DFT results

We ran r²SCAN+rVV10 on the reaction Hf(OCH3)4* → Hf vacancy + Hf(OCH3)4(g) at a top Hf atom (originally bonded to 6 F) on HfF4 in amorphous form (1.39 nm² surface cell) (remark: not checked against measurements; a state may be metastable; one site of one small amorphous model) and found that its desorption energy of the volatile etch product is 3.97 eV. When the reaction GaCl3(PEt3)2* + 3 H* (on O) → Ga vacancy holding 3 H + GaCl3(PEt3)2(g) at a top Ga atom (originally bonded to 3 O) on clean β-Ga2O3(010) surface (1.37 nm² surface cell) is calculated with RPBE//r²SCAN+rVV10 (remark: not checked against measurements; a state may be metastable; crowded by its periodic images; the surface is metastable, as it has a lower form), the desorption energy of the volatile etch product is -0.85 eV. We ran rev-vdW-DF2//r²SCAN+rVV10 on the reaction Sr(en)* + 2 F* → Sr vacancy + SrF2(en)(g) (en = ethylenediamine) at a top Sr atom (originally bonded to 7 F) on SrF2(111) slab (1.29 nm² surface cell) (remark: not checked against measurements) and found that its desorption energy of the volatile etch product is 5.67 eV. When the reaction Sc(NMe2)2* + F* → Sc vacancy + ScF(NMe2)2(g) at a top Sc atom (originally bonded to 6 F) on six-coordinated surface site of ScF3(100) (1.62 nm² surface cell) is calculated with ωB97M-V//r²SCAN+rVV10 (remark: not checked against measurements; a state may be metastable; includes a rearrangement of the surface; the vacancy's form may be peculiar to r2SCAN+rVV10), the desorption energy of the volatile etch product is 4.84 eV. When the reaction Ga(NH2)2* + F* → Ga vacancy + GaF(NH2)2(g) at a top Ga atom (originally bonded to 5 F) on GaF3(01-12) (5-fold-coordinated site) (2.01 nm² surface cell) is calculated with HSE06-D3(BJ)//r²SCAN+rVV10 (remark: not checked against measurements; a state may be metastable), the desorption energy of the volatile etch product is 5.25 eV. We ran ωB97M-V//r²SCAN+rVV10 on the reaction Zn(PMe3)2* + 2 F* → ZnF2(PMe3)2(g) at the added Zn atom (originally bonded to 5 F) on (110) surface of ZnF2 with one extra ZnF2 unit (1.65 nm² surface cell) (remark: not checked against measurements; a state may be metastable) and found that its desorption energy of the volatile etch product is 3.48 eV. When the reaction Hf(OiPr)4* → Hf vacancy + Hf(OiPr)4(g) at a top Hf atom (originally bonded to 6 F; already out on the surface, 6.3 Å from its lattice site) on fluorinated monoclinic HfO2(-111), with 18.3 F per nm² (in a rebuilt form of the surface, 1.31 nm² cell) is calculated with r²SCAN+rVV10 (remark: not checked against measurements; includes a rearrangement of the surface; the surface has many rebuilt forms, and lower ones may exist; the surface is metastable, as it has a lower form), the desorption energy of the volatile etch product is 4.26 eV. We ran RPBE//r²SCAN+rVV10 on the reaction Hf* + 4 F* → Hf vacancy + HfF4(g) at a top Hf atom (originally bonded to 6 F) on HfF4(-111) slab (1.78 nm² surface cell) (remark: not checked against measurements) and found that its desorption energy of the volatile etch product is 1.16 eV. When the reaction Pb(PMe3)2* + 2 F* → Pb vacancy + PbF2(PMe3)2(g) at a top Pb atom (originally bonded to 7 F) on β-phase PbF2(111) (1.35 nm² surface cell) is calculated with rev-vdW-DF2//r²SCAN+rVV10 (remark: not checked against measurements; a state may be metastable; crowded by its periodic images; the vacancy's form may be peculiar to r2SCAN+rVV10), the desorption energy of the volatile etch product is 1.65 eV. We ran RPBE//r²SCAN+rVV10 on the reaction Al(CO)2* + 3 F* → Al vacancy + AlF3(CO)2(g) at a top Al atom (originally bonded to 5 F) on (11-20) facet of α-AlF3 (1.39 nm² surface cell) (remark: not checked against measurements; a state may be metastable) and found that its desorption energy of the volatile etch product is 1.29 eV. We ran rev-vdW-DF2//r²SCAN+rVV10 on the reaction Mg(OH)2* → Mg vacancy + Mg(OH)2(g) at a top Mg atom (originally bonded to 5 Cl) on MgCl2(10-14) slab (1.56 nm² surface cell) (remark: not checked against measurements) and found that its desorption energy of the volatile etch product is 4.58 eV. When the reaction Cu(py)2* + I* → Cu vacancy + CuI(py)2(g) (py = pyridine) at a top Cu atom (originally bonded to 3 I) on CuI(110) slab (1.52 nm² surface cell) is calculated with rev-vdW-DF2//r²SCAN+rVV10 (remark: not checked against measurements; a state may be metastable; crowded by its periodic images; includes a rearrangement of the surface; the vacancy's form may be peculiar to r2SCAN+rVV10), the desorption energy of the volatile etch product is 2.36 eV. When the reaction Y* + 3 F* → YF3(g) at the added Y atom (originally bonded to 6 F) on (010) surface of YF3 with one extra YF3 unit (1.66 nm² surface cell) is calculated with rev-vdW-DF2//r²SCAN+rVV10 (remark: not checked against measurements), the desorption energy of the volatile etch product is 3.00 eV. We ran RPBE//r²SCAN+rVV10 on the reaction CoCl2(PMe3)* + 2 H* (on O) → Co vacancy holding 2 H + CoCl2(PMe3)(g) at a top Co atom (originally bonded to 5 O) on CoO (100) surface, no adsorbates (1.42 nm² surface cell) (remark: not checked against measurements; a structure isn't fully relaxed; another spin state is close in energy; includes a rearrangement of the surface) and found that its desorption energy of the volatile etch product is 0.96 eV. We ran HSE06-D3(BJ)//r²SCAN+rVV10 on the reaction Al(THF)* + 3 F* → Al vacancy + AlF3(THF)(g) at a top Al atom (originally bonded to 3 F and 3 O) on fluorinated α-Al2O3(0001) with 10.2 F/nm² (1.37 nm² cell of a rebuilt version of the surface) (remark: not checked against measurements; the surface has many rebuilt forms, and lower ones may exist) and found that its desorption energy of the volatile etch product is 5.13 eV. We ran RPBE//r²SCAN+rVV10 on the reaction Hf(SCH3)3* + Cl* → Hf vacancy + HfCl(SCH3)3(g) at a top Hf atom (originally bonded to 4 O and 3 Cl) on Cl-terminated m-HfO2(-111) (9.2 Cl nm⁻²) (1.31 nm² surface cell) (remark: not checked against measurements; includes the strain of a crowded layer; may include a rearrangement of the surface) and found that its desorption energy of the volatile etch product is -0.25 eV. We ran rev-vdW-DF2//r²SCAN+rVV10 on the reaction Mn(NMe3)* + 2 Cl* → Mn vacancy + MnCl2(NMe3)(g) at a top Mn atom (originally bonded to 5 Cl) on MnCl2(10-14) slab (1.58 nm² surface cell) (remark: not checked against measurements) and found that its desorption energy of the volatile etch product is 2.26 eV. When the reaction In(CH3COO)* + 2 F* → In vacancy + InF2(CH3COO)(g) at a top In atom (originally bonded to 3 O and 3 F) on fluorinated bixbyite In2O3(111), with 3.4 F per nm² (1.78 nm² cell) is calculated with r²SCAN+rVV10 (remark: not checked against measurements; a state may be metastable), the desorption energy of the volatile etch product is 6.13 eV. We ran RPBE//r²SCAN+rVV10 on the reaction Y(NMe2)3* → Y vacancy + Y(NMe2)3(g) at a top Y atom (originally bonded to 3 O and 3 F) on surface-fluorinated bixbyite Y2O3(111) (F coverage: 3.1 atoms/nm²) (1.94 nm² surface cell) (remark: not checked against measurements; a state may be metastable) and found that its desorption energy of the volatile etch product is 2.19 eV. We ran ωB97M-V//r²SCAN+rVV10 on the reaction Mg(SCH3)2* → Mg vacancy + Mg(SCH3)2(g) at a top Mg atom (originally bonded to 5 F) on MgF2(110) (1.58 nm² cell) (remark: not checked against measurements; a state may be metastable) and found that its desorption energy of the volatile etch product is 4.65 eV. When the reaction CaCl2(py)2* + 2 H* (on O) → Ca vacancy holding 2 H + CaCl2(py)2(g) (py = pyridine) at a top Ca atom (originally bonded to 5 O) on CaO (100) surface, no adsorbates (1.37 nm² surface cell) is calculated with ωB97M-V//r²SCAN+rVV10 (remark: not checked against measurements; a state may be metastable; crowded by its periodic images), the desorption energy of the volatile etch product is 3.24 eV. We ran HSE06-D3(BJ)//r²SCAN+rVV10 on the reaction La(THF)2* + 3 Cl* → La vacancy + LaCl3(THF)2(g) at a top La atom (originally bonded to 8 Cl) on LaCl3(10-10) slab (1.96 nm² surface cell) (remark: not checked against measurements; a state may be metastable) and found that its desorption energy of the volatile etch product is 4.47 eV. We ran r²SCAN+rVV10 on the reaction ZrI4* → Zr vacancy + ZrI4(g) at a top Zr atom (originally bonded to 6 F) on ZrF4 in amorphous form (1.39 nm² surface cell) (remark: not checked against measurements; one site of one small amorphous model) and found that its desorption energy of the volatile etch product is 1.27 eV. When the reaction Fe(CH3)* + Cl* → Fe vacancy + FeCl(CH3)(g) at a top Fe atom (originally bonded to 5 Cl) on FeCl2(10-14) slab (1.50 nm² surface cell) is calculated with HSE06-D3(BJ)//r²SCAN+rVV10 (remark: not checked against measurements; includes a rearrangement of the surface; the vacancy's form may be peculiar to r2SCAN+rVV10), the desorption energy of the volatile etch product is 3.03 eV. We ran rev-vdW-DF2//r²SCAN+rVV10 on the reaction Cu(SMe2)* + Cl* → Cu vacancy + CuCl(SMe2)(g) at a top Cu atom (originally bonded to 3 Cl) on CuCl(110) (1.60 nm² cell) (remark: not checked against measurements; the whole slab distorted, so it may not be the real surface) and found that its desorption energy of the volatile etch product is 1.65 eV. We ran rev-vdW-DF2//r²SCAN+rVV10 on the reaction Ge(HCOO)4* + 4 H* (on O) → Ge vacancy holding 4 H + Ge(HCOO)4(g) at a top Ge atom (originally bonded to 5 O) on uncovered (110) surface of GeO2 in the rutile structure (1.43 nm² surface cell) (remark: not checked against measurements; a state may be metastable; sensitive to the slab's thickness) and found that its desorption energy of the volatile etch product is 2.15 eV. We ran HSE06-D3(BJ)//r²SCAN+rVV10 on the reaction Cd(acac)* + F* → Cd vacancy + CdF(acac)(g) at a top Cd atom (originally bonded to 7 F) on CdF2(111) slab (1.50 nm² surface cell) (remark: not checked against measurements) and found that its desorption energy of the volatile etch product is 3.92 eV.